Calculated properties

* Si(001)-(2×1):H, reaction Si3H8(g) + H* → Si2H5* + SiH4(g) (exchange with a surface group; the molecule's Si atom gives one of its own H atoms to the leaving group, and takes the surface's) at a surface Si atom, slab model with a 2.36 nm² lateral cell: r2SCAN+rVV10 lower limit of the transition-state imaginary frequency 90 cm^-1
* excess Al atom in BPSG with B:P:Si = 3:2:14, averaged over cells with only the lowest-energy site of each counted: r²SCAN (remark: not checked against measurements; the glass is a bond-switching model) (+3/+1) charge transition level above the VBM 0.69 eV, (+1/0) charge transition level above the VBM 3.53 eV
* H-covered Si(001)-2×1 with one Sn atom in place of the first atom's dimer partner, reaction H* + H* → H2(g) (recombinative desorption) at neighbouring atoms of two dimers in one row (Si-H and Si-H), slab model with a 2.36 nm² lateral cell: r2SCAN+rVV10 transition-state interatomic distance of the H–H bond made in the reaction 0.81 Å, R(Si-H) in the transition-state geometry, shorter of the two bonds broken 2.26 Å, transition-state interatomic distance of the Si–H bond broken in the reaction, larger of two values 2.26 Å, lower limit of the transition-state imaginary frequency 335 cm^-1
* surface reaction MoF5* + SiI3* ⟶ MoF4* + SiFI3* on the Si-terminated tetragonal MoSi2(112) slab: harmonic transition-state theory on optB88-vdW//rev-vdW-DF2 (remark: the same calculation in rev-vdW-DF2 missed its lab check on barriers; only an estimate, as no saddle converged) log10 of the forward rate constant in site⁻¹ s⁻¹ at 200 °C and unit coverages -14.0, log10 of the forward rate constant in site⁻¹ s⁻¹ at 300 °C and unit coverages -9.1, log10 of the forward rate constant in site⁻¹ s⁻¹ at 400 °C and unit coverages -5.7
* gas-phase reaction RuF4 → RuF3 + F: CCSD(T)//PBE0-D3(BJ) (remark: not checked against measurements) Δ_rH(298 K) 338.4 kJ/mol
* gaseous SnCl2(NEt2), name: dichloro(diethylamido)tin: ωB97M-V//ωB97X-D3(BJ) (remark: not checked against measurements) first vertical ionization energy 8.71 eV, adiabatic IE to a weakly bound cationic complex of fragments 6.00 eV, VEA 2.48 eV, electron affinity (adiabatic) 3.06 eV, anion vertical electron detachment energy (VEDE) 3.68 eV
* Os (P6_3/mmc), substitutional Cu dopant: optB86b-vdW on r2SCAN geometries (remark: not checked against measurements) Cu defect formation energy (reference: elemental bulk Cu) 1.37 eV
* dried a-SiO2 substrate with strained Si exposed at the surface and free OH at 1.4 groups/nm², reaction BuSH → SBu* + H* (by S-H scission, opening one of the surface's Si-O bonds; BuSH = butanethiol), 1.45 nm² of surface per supercell: optB88-vdW//r2SCAN+rVV10 (remark: r2SCAN+rVV10 missed its lab check on barriers; one patch of a glass that a learned potential made; the slab has a lower form) activation barrier relative to the adsorbed state 0.48 eV, E_TS relative to the separated reactants -0.87 eV
* the reaction CH3C(C)C(C)CH* → CH2C(C)C(C)CH* + H* on Ru(10-11): harmonic transition-state theory on r2SCAN+rVV10//rev-vdW-DF2 (remark: the same calculation in rev-vdW-DF2 missed its lab check on barriers) log₁₀ of the forward rate constant k_f (s⁻¹) at 200 °C 8.2, log₁₀ of the forward rate constant k_f (s⁻¹) at 300 °C 8.9, log₁₀ of the forward rate constant k_f (s⁻¹) at 400 °C 9.5, log10(k_rev/s⁻¹) at 300 °C, per site at unit coverages 5.6
* interstitial H near the interface of amorphous Al2O3 on amorphous InGaZnO4, 4.5 Å into the amorphous InGaZnO4 from interface 1, bonded to 1 O at charge +1, bonded to 1 Ga at charge -1: HISS (remark: one site in one model; a metastable level in HSE06; the glass itself may hold the carrier; the H stays a proton, with its electrons on the stack's own atoms; the same calculation in HSE06 missed its lab check) E_t − E_v (0/-1), a-InGaZnO4 2.57 eV
* the gas-phase dissociative ionization e⁻ + OsOF3 → OsOF2⁺ + F + 2 e⁻: r2SCAN-D4//ωB97X-D3(BJ) (remark: not checked against measurements) 0 K thermochemical limit for the reaction 13.58 eV
* amorphous mixed oxide of indium, gallium and zinc in the atomic proportions 4:1:1, Ga atom (bonded to 4 O; 3.74 Å from the defect) at an O vacancy (charge 0; the missing O was bonded to 4 In; nearest metals In at 1.6 Å, In at 2.0 Å, In at 2.2 Å, In at 2.6 Å and Ga at 3.7 Å): HSE06 on r2SCAN geometries (remark: such values missed their lab check; a learned potential made the glass; it may ionize in a larger cell) ⁷¹Ga quadrupole coupling constant (C_Q) 14.1 MHz
* interstitial O in amorphous Ga-Zn oxide (Ga:Zn = 2:1), at a site where it rests at charge 0 as a peroxide ion, with O bonded to Ga at 2.06 Å, Ga at 2.22 Å, and O bonded to Ga at 1.95 Å, Ga at 2.08 Å: DD-PBE0 (remark: a learned potential made the glass; not checked against measurements, and a related check on crystals missed; a single hole may be bound too weakly; one site in one model) (0/-1) charge transition level below the CBM 1.81 eV, (-1/-2) charge transition level below the CBM 2.17 eV, (0/-1) charge transition level above the VBM 2.43 eV, (-1/-2) charge transition level above the VBM 2.06 eV
* gas-phase dissociative electron attachment e⁻ + AsEt2 → AsEt⁻ + C2H5: CCSD(T)//ωB97X-D3(BJ) (remark: not checked against measurements) 0 K thermochemical limit for the reaction 1.59 eV
* reaction Ni(acac)2* → Ni(acac)* + acac* on Ni/Si-terminated NiSi(111), acac: acetylacetonate: harmonic transition-state theory on RPBE//rev-vdW-DF2 (remark: an adsorbed state has a lower form, perhaps behind a barrier; DFT didn't follow the whole path) log₁₀ of the forward rate constant k_f (s⁻¹) at 200 °C 10.1, log₁₀ of the forward rate constant k_f (s⁻¹) at 300 °C 10.5, log₁₀ of the forward rate constant k_f (s⁻¹) at 400 °C 10.8
* hydroxylated (0001) slab of wurtzite ZnO (bridging OH: 5.6 nm⁻²), surface Zn atom (bonded to 5 O; 1.2 Å below the adsorbate-free surface's top heavy atom; one of 2 alike) beside the adsorbed product of the step OH* + EtSH → SEt* + H2O, coverage 0.92 × 10¹⁴ cm⁻²: HSE06 ΔSCF on r2SCAN+rVV10 geometries (remark: its lab check passed, but had no case like this; the slab has an unscreened polarization field; the slab's own field lowers the top's lines by roughly 0.2 eV against the substrate's; its calibration, in a metal, may not carry over; the product may have lower forms) Zn 2p3/2 core-electron binding energy (CEBE) from the adsorbate-free substrate's vacuum level on a scale anchored to one measured line 1024.26 eV
* the reaction CHNH* → CH* + NH* on Si-terminated C49-TiSi2(021) (axes a < c < b): optB88-vdW//rev-vdW-DF2 (remark: not checked against measurements) ΔE_rxn (species adsorbed separately) -1.25 eV
* gaseous Si(SiCl3)Cl, name: chloro(trichlorosilyl)silicon: PBE0-D3(BJ)//ωB97X-D3(BJ) first vertical ionization energy 8.82 eV, adiabatic ionization energy 8.35 eV
* rhombohedral YOF (R-3m), Zr on Y's site: r²SCAN (remark: the spin is unsure) no. of unpaired electrons for defect charge +1 0.0, no. of unpaired electrons for defect charge 0 1, no. of unpaired electrons for defect charge -2 1, local magnetic moment on the Zr atom in charge state 0, within its PAW sphere 0.49 μB, local magnetic moment on the Zr atom in charge state -2, within its PAW sphere 0.57 μB
* gaseous GeF2Br2, name: dibromodifluorogermane: ωB97M-V//ωB97X-D3(BJ) first vertical ionization energy 11.57 eV
* polar orthorhombic (Pca21) HfO2, (001) film at -1% biaxial strain: r2SCAN+rVV10 average Born effective charge of Hf 5.21 e, average Born effective charge of O -2.60 e
* h-BN (P63/mmc), Mn on B's site: r2SCAN+rVV10 with HSE06 band edges (remark: such peaks were too low in GaN; this method missed its lab check on levels) emission peak energy for radiative electron capture in charge state +1 2.83 eV
* anatase TiO2 (I41/amd), F on O's site next to interstitial H, charge +2, C1 but nearly Cs symmetry, atom: the defect's F, with 3 Ti and 2 O as neighbours: r²SCAN (remark: the defect's name may not fit its relaxed structure) on-site force constant along the stiffest axis (all other atoms fixed) 14.1 eV/Å², on-site force constant along the intermediate principal axis (all other atoms fixed) 5.59 eV/Å², self-force constant along the softest principal axis with the rest of the lattice frozen 2.85 eV/Å²
* wurtzite BeO (P6_3mc), Be-site Hf, direction-averaged, q = +2, n_def = 1e20 cm⁻³, carrier-phonon scattering not included: HSE06 (partly with r2SCAN force constants) + T-matrix and Boltzmann transport (remark: the same calculation in r2SCAN missed its lab check on dopants that give free carriers; the defect's scattering is probably a little low; rough, as a distortion around the defect is nearly unstable) κ_lat(200 K) 132 W/(m·K), κ_lat(400 K) 113 W/(m·K), κ_lat(600 K) 87.7 W/(m·K)
* the aqueous cleavage of the Si-N bond of Si(NH2)3-NHSi(NH2)3 (a cluster model of silicon nitride) by F⁻, 3 further explicit waters, etchant at 1 mol/L, associative path: ωB97M-V/SMD//B3LYP-D4 (remark: this method missed its lab check) ΔG_PC relative to isolated reactants (T = 25 °C) 48.5 kJ/mol
* Ba-doped antipolar orthorhombic Pbca ZrO2 with 3.12% Ba on the cation sites and 1.56% charge-compensating O vacancies on the O sites, epitaxial constraint: polar phase (001), biaxial strain +1%, orientation of lowest energy for this phase, 1 SQS, Zr31BaO63: HSE06 on r2SCAN+rVV10 geometries (remark: not checked against measurements) film energy relative to the polar orthorhombic phase (Pca2_1) film -12.3 meV per formula unit
* gas-phase dissociative ionization e⁻ + 1,3-C4F6 → CF2CFCFCF + F⁺ + 2 e⁻, parent molecule: hexafluoro-1,3-butadiene: r2SCAN-D4//ωB97X-D3(BJ) 0 K thermochemical limit for the reaction 22.89 eV
* an O vacancy near the interface of amorphous HfO2 on amorphous InGa3Zn2O8, 0.7 Å into the amorphous InGa3Zn2O8 from interface 1: TASK (remark: one site in one model; a metastable level in HSE06; the glass itself may hold the carrier; includes a wider rearrangement of the stack; the same calculation in HSE06 missed its lab check) E_t − E_v (+1/0), a-InGa3Zn2O8 1.78 eV
* beta-Si3N4, N-site S, N site with 3 Si ligands, mean bond length 1.73 Å, net spin moment 1 μB when the charge is 0 and 0 μB when it is -1: r²SCAN (remark: one charge is never the lowest (negative U); such barriers missed their lab check, and real ones can be far lower) electron capture barrier E_b (classical, CCD, initial charge state q = 0) 0.07 eV, Marcus barrier for conduction-band electron capture by the 0 charge state 0.08 eV, E_b (Marcus), hole capture, q = -1 0.66 eV
* indium zinc oxide (amorphous, 1 In per 3 Zn), O atom (bonded to 1 In and 3 Zn; 3.62 Å from the defect) at an O vacancy holding two H (charge +2; as one H on metal and a hydroxyl; the missing O was bonded to 1 In and 3 Zn; nearest metals Zn at 1.9 Å, Zn at 1.9 Å, In at 2.4 Å, Zn at 2.5 Å and Zn at 3.0 Å): r²SCAN (remark: not checked against measurements; a learned potential made the glass; without the cell's charged background, about 0.2 eV higher per unit of positive charge; with the core hole its sign may differ) O 1s binding energy shift without final-state effects, relative to the O average in the defect-free film 0.17 eV, O 1s binding energy shift without final-state effects, relative to the same atom in the absence of the defect 0.17 eV
* α-Al2O3 (surface orientation (0001), no adsorbates), ordered monolayer of the phosphonic acid C11H23O3P (R-PO(OH)2 → RPO3H* + H*, R = undec-10-enyl, H* on a surface anion), 5.11 molecules/nm², 1 per cell: optB88-vdW on rev-vdW-DF2 geometries (remark: not checked against measurements; protons moved, so the layer isn't quite the equation's product; includes a rearrangement of the surface) reaction energy per molecule relative to the uncoated surface and gas-phase molecules (negative = favorable) -4.74 eV
* neutral loss of NH2 on electron ionization of gaseous ZrF(NH2) (products: ZrF⁺ + NH2 + 2 e⁻): r2SCAN-D4//ωB97X-D3(BJ) (remark: not checked against measurements; a ground state's spin is unsure) 0 K thermochemical limit for the reaction 10.96 eV